AgSn2SbSe4 (R-3m); HSEsol; magnetic moment per atom: 0.00 Bohr magnetons per atom